Simulation summary

Formula, Case, Functional, Remark, Equilibrium trap charge state with the Fermi level at Ev of GaN [e], Equilibrium charge state with EF at the conduction band edge of GaN [e]
"N dangling bond backed by three Ga, with the N replaced by O, near the Si3N4/polar GaN interfaces", "depth 1.1 Å in the GaN, N-polar (000-1) face against Si3N4, interface 2", TASK, one site in one model; shallow levels aren't counted; the carrier is trapped on other atoms nearby, 1, 0.00